B2GP-PLYP-D3(BJ)//ωB97X-D3(BJ) gives ion-pair production in the gas phase (e + Mo(CO)₂ → CO⁺ + Mo(CO)⁻ + e) (remark: not checked against measurements; a ground state's spin is unsure) a thermochemical threshold energy at 0 K of 15.41 eV.
CCSD(T)//ωB97X-D3(BJ) predicts that the gas-phase ion-pair dissociation e⁻ + AsF₂ → AsF⁺ + F⁻ + e⁻ (remark: not checked against measurements) has a thermochemical threshold energy at 0 K of 10.52 eV.
PBE0-D3(BJ)//ωB97X-D3(BJ) predicts that the electron-attachment-induced fragmentation of vapor-phase RuI(CO) into Ru(CO)⁻ and neutral I (remark: not checked against measurements; includes a large, rough spin-orbit shift; a ground state's spin is unsure) has a thermochemical threshold energy at 0 K of 1.48 eV.
PBE0-D3(BJ)//ωB97X-D3(BJ) predicts that the gas-phase dissociative ionization e⁻ + InHEt → InEt + H⁺ + 2 e⁻ (remark: not checked against measurements) has a thermochemical threshold energy at 0 K of 15.07 eV.
ωB97M-V//ωB97X-D3(BJ) predicts that the gas-phase dissociative ionization e⁻ + Y(EtCp)2 → Y(EtCp) + EtCp⁺ + 2 e⁻ (remark: not checked against measurements; a ground state's spin is unsure) has a thermochemical threshold energy at 0 K of 11.99 eV.
ωB97M-V//ωB97X-D3(BJ) predicts that dissociative electron ionisation of an isolated Re(OH)₃ molecule into Re(OH)₂⁺, neutral OH and 2 outgoing electrons (remark: not checked against measurements; includes a large, rough spin-orbit shift; a ground state's spin is unsure) has a thermochemical threshold energy at 0 K of 11.61 eV.
PBE0-D3(BJ)//ωB97X-D3(BJ) gives the gas-phase ion-pair formation e⁻ + Te(SMe)2 → Te(SMe)⁺ + SMe⁻ + e⁻ (remark: not checked against measurements; a ground state's spin is unsure) a thermochemical threshold energy at 0 K of 8.58 eV.
ωB97M-V//ωB97X-D3(BJ) gives Cl⁺ fragment ion production via e⁻ + CFClI₂ → CFI₂ + Cl⁺ + 2e⁻ in the gas phase a thermochemical threshold energy at 0 K of 16.15 eV.
r²SCAN-D4//ωB97X-D3(BJ) predicts that the gas-phase dissociative ionization e⁻ + V(NEtMe)2 → V(NEtMe) + NEtMe⁺ (rearranged) + 2 e⁻ (remark: not checked against measurements) has a thermochemical threshold energy at 0 K of 8.38 eV.
r²SCAN-D4//ωB97X-D3(BJ) gives the gas-phase dissociative electron attachment e⁻ + As(SH)3 → As(SH)2 + SH⁻ (remark: not checked against measurements) a thermochemical threshold energy at 0 K of 0.16 eV.
PBE0-D3(BJ)//ωB97X-D3(BJ) predicts that the gas-phase dissociative ionization e⁻ + Bi(vinyl)2 → Bi(vinyl) + C2H3⁺ + 2 e⁻ (remark: not checked against measurements) has a thermochemical threshold energy at 0 K of 10.89 eV.
r²SCAN-D4//ωB97X-D3(BJ) predicts that the gas-phase dissociative ionization e⁻ + c-C5F10 → C5F9⁺ (SMILES F[C]1C(F)(F)C(F)(F)C(F)(F)C1(F)F) + F + 2 e⁻ (parent molecule: decafluorocyclopentane) has a thermochemical threshold energy at 0 K of 14.70 eV.
B2GP-PLYP-D3(BJ)//ωB97X-D3(BJ) gives the gas-phase ion-pair dissociation e⁻ + NClBr₂ → NClBr⁺ + Br⁻ + e⁻ (remark: not checked against measurements) a thermochemical threshold energy at 0 K of 7.58 eV.
B2GP-PLYP-D3(BJ)//ωB97X-D3(BJ) predicts that the gas-phase ion-pair dissociation e⁻ + SiHFI₂ → SiHI₂⁺ + F⁻ + e⁻ (remark: not checked against measurements) has a thermochemical threshold energy at 0 K of 10.20 eV.
B2GP-PLYP-D3(BJ)//ωB97X-D3(BJ) predicts that the gas-phase dissociative electron attachment e⁻ + CH2C≡CH → CHCCH⁻ + H (parent molecule: propargyl radical) (remark: not checked against measurements) has a thermochemical threshold energy at 0 K of 3.02 eV.
PBE0-D3(BJ)//ωB97X-D3(BJ) predicts that the gas-phase DI channel e⁻ + SiH₂FBr → 2e⁻ + SiH₂Br⁺ + F (remark: not checked against measurements) has a thermochemical threshold energy at 0 K of 14.13 eV.